Formula & Symmetry & Case & Functional & Remark & Result \\
\hline
Cs$_{6}$OTe$_{2}$ & Fm$\bar{3}$m & $\mathrm{As_{Te}}$, 25% As substitution & r2SCAN+D3(BJ)-ATM & doubtful: the run may have ended in a false, metastable or unconverged electronic or spin state & calculated widest band gap in the vicinity of the Fermi level 1.321 eV; calculated occupied-unoccupied gap 0.000 eV \\
Sn4GeS4Se6 & P1 & Ga substituting for Sn (site 4 of 4), 1 in 8 & HSE06+D3(BJ) & doubtful & calculated widest band gap in the vicinity of the Fermi level 0.821 eV \\
Cd3Zn2S5 & Imm2 & neutral Cd interstitial, 30-atom cell & TASK & - & calculated widest band gap in the vicinity of the Fermi level 1.712 eV; calculated occupied-unoccupied gap 1.198 eV \\
Pb$_{3}$Zn$_{2}$S$_{5}$ & C2/m & neutral $\mathrm{H_{i}}$, 30-atom simulation cell & LDA & - & calculated widest band gap in the vicinity of the Fermi level 0.470 eV; calculated occupied-unoccupied gap 0.000 eV \\
BaBOF$_{3}$ & P2$_{1}$/c & $\mathrm{Ge_{B}}$, 1 out of 8 & DD-RSH-CAM & doubtful & calculated widest band gap in the vicinity of the Fermi level 5.206 eV \\
Cs$_{2}$SeF$_{2}$Cl$_{4}$ & I4/mmm & $\mathrm{Br_{Cl}}$, 1 out of 16 & HSE06 & - & calculated widest band gap in the vicinity of the Fermi level 3.377 eV; calculated occupied-unoccupied gap 3.377 eV \\
Cd5B3O9Cl & Cm & neutral B vacancy (site 2 of 2), 36-atom cell & r2SCAN+D4 & - & calculated widest band gap in the vicinity of the Fermi level 1.210 eV; calculated occupied-unoccupied gap 1.210 eV \\
GaAl$_{5}$N$_{6}$ & P3m1 & neutral $\mathrm{Vac_{N}}$ (site 2 of 6), 48-atom simulation cell & HSEsol & - & calculated widest band gap in the vicinity of the Fermi level 2.838 eV; calculated occupied-unoccupied gap 0.000 eV \\
H$_{4}$CoO$_{2}$Br$_{2}$ & C2/m & neutral $\mathrm{Vac_{H}}$, 27-atom simulation cell & HSE06 & doubtful & calculated widest band gap in the vicinity of the Fermi level 2.082 eV \\
Ba$_{3}$Tb$_{2}$O$_{5}$Cl$_{2}$ & I4/mmm & - & HISS & doubtful & calculated widest band gap in the vicinity of the Fermi level 4.791 eV \\
calcium sulfate & I4$_{1}$/a & neutral $\mathrm{Vac_{S}}$, 24-atom simulation cell & HSE06 & - & calculated widest band gap in the vicinity of the Fermi level 2.474 eV; calculated occupied-unoccupied gap 2.458 eV; total spin magnetic moment of the cell 2 Bohr magnetons; maximum local spin moment 0.428 Bohr magnetons \\
Fr$_{4}$AuBr$_{3}$ & Cmmm & $\mathrm{Zn_{Au}}$, 1 out of 4 & HSE06 & - & calculated widest band gap in the vicinity of the Fermi level 2.916 eV; calculated occupied-unoccupied gap 0.449 eV; total spin magnetic moment of the cell 1 Bohr magnetons; maximum local spin moment 0.351 Bohr magnetons \\
Cs2TlTiBr6 & I4/mmm & Se substituting for Br, 1 in 18 & r2SCAN & doubtful: the cells may be in different spin or electronic states, so their differences needn't come from the stated change & calculated widest band gap in the vicinity of the Fermi level 1.235 eV \\
ordered Mg$_{0.25}$Cd$_{0.5}$Hg$_{0.25}$Te & Pm & neutral $\mathrm{Vac_{Te}}$ (next to 3 Cd and 1 Mg), 32-atom simulation cell & HSE06 & - & calculated widest band gap in the vicinity of the Fermi level 1.448 eV; calculated occupied-unoccupied gap 1.448 eV \\
Rb$_{2}$CdCl$_{2}$Br$_{2}$ & I4/mmm & - & DD-r2SCANH & - & calculated widest band gap in the vicinity of the Fermi level 5.935 eV; calculated occupied-unoccupied gap 5.935 eV \\
Hf2SnGeO8 & Cmm2 & N substituting for O (site 4 of 4), 1 in 32 & DD-PBE0 & - & calculated widest band gap in the vicinity of the Fermi level 3.964 eV; calculated occupied-unoccupied gap 3.964 eV; total spin magnetic moment of the cell 1 Bohr magnetons; maximum local spin moment 0.733 Bohr magnetons \\